Computed values

Crystal  Space group  Functional  Result
Ga7Se10  R32  the study of doping limits (r2SCAN+rVV10, against HSE06's band edges)  E<sub>CBM</sub> − E<sub>pin</sub> for n-type doping 0.52 eV
NaLiCdSiTe4  I-4  the study of doping limits (r2SCAN, against HSE06's band edges)  E<sub>CBM</sub> − E<sub>pin</sub> for n-type doping 1.42 eV
orthorhombic Ga<sub>12</sub>SbAs<sub>2</sub>P<sub>9</sub>  I222  the study of doping limits (r2SCAN+rVV10, against HSE06's band edges)  E<sub>CBM</sub> − E<sub>pin</sub> for n-type doping 0.00 eV; lowest Fermi level attainable by p-type doping, referenced to the VBM -0.70 eV
monoclinic Ga<sub>4</sub>Sb<sub>3</sub>As  C2  the study of doping limits (r2SCAN+rVV10, against HSE06's band edges)  E<sub>CBM</sub> − E<sub>pin</sub> for n-type doping -0.15 eV; lowest Fermi level attainable by p-type doping, referenced to the VBM -0.77 eV
3C-SiC  -  the study of doping limits (r2SCAN, against HSE06's band edges)  E<sub>CBM</sub> − E<sub>pin</sub> for n-type doping -2.34 eV; lowest Fermi level attainable by p-type doping, referenced to the VBM -0.60 eV
PbSe  Cmcm  the study of doping limits (r2SCAN+rVV10, against HSE06's band edges)  E<sub>CBM</sub> − E<sub>pin</sub> for n-type doping -0.11 eV; lowest Fermi level attainable by p-type doping, referenced to the VBM -0.24 eV
orthorhombic WSeS  Pnnm  the study of doping limits (r2SCAN+rVV10, against HSE06's band edges)  E<sub>CBM</sub> − E<sub>pin</sub> for n-type doping -1.03 eV
double perovskite Ba<sub>2</sub>CaMoO<sub>6</sub>  -  the study of doping limits (r2SCAN, against HSE06's band edges)  E<sub>CBM</sub> − E<sub>pin</sub> for n-type doping -0.87 eV
monoclinic Cu<sub>2</sub>SiSe<sub>3</sub>  Cc  the study of doping limits (r2SCAN, against HSE06's band edges)  E<sub>CBM</sub> − E<sub>pin</sub> for n-type doping 0.71 eV; lowest Fermi level attainable by p-type doping, referenced to the VBM -0.57 eV
monoclinic B<sub>25</sub>C<sub>6</sub>N<sub>25</sub>  Pm  the study of doping limits (r2SCAN+rVV10, against HSE06's band edges)  E<sub>CBM</sub> − E<sub>pin</sub> for n-type doping -2.20 eV; lowest Fermi level attainable by p-type doping, referenced to the VBM -2.99 eV; max(n-type doping limit below CBM, p-type doping limit above VBM) -2.20 eV
Tl3ScIn2Se6  C2/m  the study of doping limits (r2SCAN+rVV10, against HSE06's band edges)  E<sub>CBM</sub> − E<sub>pin</sub> for n-type doping -0.38 eV
monoclinic sodium niobium sulfide (NaNbS<sub>6</sub>)  Cc  the study of doping limits (r2SCAN+rVV10, against HSE06's band edges)  E<sub>CBM</sub> − E<sub>pin</sub> for n-type doping 0.76 eV